First-principles data

r2SCAN+U+rVV10 predicts that ungemachite (K3Na8Fe(NO3)2(SO4)6·6H2O) has a n(H 1s) per atom summed over filled states of 0.4, a mean energy of the filled hydrogen 1s states measured from the valence band edge of -6.46 eV, a n(S 3p) per atom summed over filled states of 1.2, a mean energy of the filled sulfur 3p states measured from the valence band edge of -5.95 eV, a n(O 2p) per atom summed over filled states of 4.9 and a mean energy of the filled oxygen 2p states measured from the valence band edge of -2.83 eV.
r2SCAN gives monoclinic TlSrO2Cl (P21/m) a n(Tl 6s) per atom summed over filled states of 0.9, a mean energy of the filled thallium 6s states measured from the valence band edge of -4.75 eV, a n(Tl 6p) per atom summed over filled states of 0.7, a mean energy of the filled thallium 6p states measured from the valence band edge of -2.27 eV, a n(Cl 3p) per atom summed over filled states of 5.7 and a mean energy of the filled chlorine 3p states measured from the valence band edge of -1.90 eV.
r2SCAN predicts that orthorhombic LaCuSi3 (lanthanum copper silicide) (Cmmm) has a n(La 5d) per atom summed over filled states of 2.5, a centroid of the occupied La 5d PDOS (EF = 0) of -3.05 eV, a n(La 4f) per atom summed over filled states of 0.2, a centroid of the occupied La 4f PDOS (EF = 0) of -2.21 eV, a n(Cu 3d) per atom summed over filled states of 9.6 and a centroid of the occupied Cu 3d PDOS (EF = 0) of -4.42 eV.
r2SCAN+rVV10 predicts that orthorhombic TlMgBr3 (thallium magnesium bromide) (Pnma) has a n(Tl 6s) per atom summed over filled states of 1.9, a mean energy of the filled thallium 6s states measured from the valence band edge of -3.59 eV, a n(Tl 6p) per atom summed over filled states of 0.8, a n(Br 4p) per atom summed over filled states of 5.6 and a mean energy of the filled bromine 4p states measured from the valence band edge of -2.12 eV.
r2SCAN gives orthorhombic ZrPd4Sb (zirconium palladium antimonide) (Cmmm) a n(Sb 5p) per atom summed over filled states of 3.4 and a centroid of the occupied Sb 5p PDOS (EF = 0) of -4.38 eV.
r2SCAN predicts that tetragonal Cr-Ni-Cu compound CrNi6Cu (P4/mmm) has a n(Cr 3d) per atom summed over filled states of 5.1, a centroid of the occupied Cr 3d PDOS (EF = 0) of -2.61 eV, a n(Ni 3d) per atom summed over filled states of 8.8, a centroid of the occupied Ni 3d PDOS (EF = 0) of -2.14 eV, a n(Cu 3d) per atom summed over filled states of 9.8 and a centroid of the occupied Cu 3d PDOS (EF = 0) of -2.88 eV.
r2SCAN+U gives monoclinic NiMn2(PO4)3 (C2) a n(Ni 3d) per atom summed over filled states of 8.2, a mean energy of the filled nickel 3d states measured from the valence band edge of -3.62 eV, a n(Mn 3d) per atom summed over filled states of 4.8, a mean energy of the filled manganese 3d states measured from the valence band edge of -4.49 eV, a n(P 3p) per atom summed over filled states of 1.0 and a mean energy of the filled phosphorus 3p states measured from the valence band edge of -6.09 eV.
r2SCAN predicts that La2Ag3Zn4Al (P-4m2) has a n(La 5d) per atom summed over filled states of 2.4, a centroid of the occupied La 5d PDOS (EF = 0) of -2.00 eV, a n(La 4f) per atom summed over filled states of 0.2, a centroid of the occupied La 4f PDOS (EF = 0) of -1.48 eV, a n(Ag 4d) per atom summed over filled states of 9.8 and a centroid of the occupied Ag 4d PDOS (EF = 0) of -5.24 eV.
r2SCAN predicts that tetragonal V-Rh-Al compound VRh2Al3 (P4/mmm) has a n(V 3d) per atom summed over filled states of 4.0, a centroid of the occupied V 3d PDOS (EF = 0) of -1.57 eV, a n(Rh 4d) per atom summed over filled states of 8.5, a centroid of the occupied Rh 4d PDOS (EF = 0) of -3.43 eV, a n(Al 3p) per atom summed over filled states of 2.1 and a centroid of the occupied Al 3p PDOS (EF = 0) of -4.20 eV.
r2SCAN predicts that monoclinic PbGaNbO5 (lead gallium niobium oxide) (C2/c) has a n(Ga 4p) per atom summed over filled states of 0.8, a mean energy of the filled gallium 4p states measured from the valence band edge of -4.13 eV, a n(Nb 4d) per atom summed over filled states of 2.5, a mean energy of the filled niobium 4d states measured from the valence band edge of -4.31 eV, a n(O 2p) per atom summed over filled states of 4.9 and a mean energy of the filled oxygen 2p states measured from the valence band edge of -2.88 eV.
r2SCAN predicts that tetragonal Pd5AlSb (palladium aluminum antimonide) (P4/mmm) has a n(Sb 5p) per atom summed over filled states of 3.1 and a centroid of the occupied Sb 5p PDOS (EF = 0) of -4.68 eV.
r2SCAN predicts that tetragonal KNaCmNbO5 (P4/nmm) has a n(Nb 4d) per atom summed over filled states of 2.6, a mean energy of the filled niobium 4d states measured from the valence band edge of -4.51 eV, a n(O 2p) per atom summed over filled states of 4.9 and a mean energy of the filled oxygen 2p states measured from the valence band edge of -3.14 eV.